Mg2LaScMn4Al2 [C222, #21] | r²SCAN (remark: doubtful: it includes the strain energy of another functional's geometry) | energy of mixing from MgLaMn2Al and MgScMn2Al in the I-4m2 structure 3.381 meV/atom